Simulation summary

[DFT (r2SCAN)] Sr5Ca2Sn3N2 (strontium calcium tin nitride) in Cmmm: shear modulus = 34.0 GPa, Young's modulus = 80.7 GPa, Poisson ratio = 0.19, density = 4.53 g/cm³, hydrostatic bulk modulus = 42.5 GPa, universal anisotropy index = 0.20
[DFT (r2SCAN)] Ca4P6O19 in P-1: mean Bader charge (Ca) = 1.68 e, mean Bader charge (P) = 3.88 e, mean Bader charge (O) = -1.58 e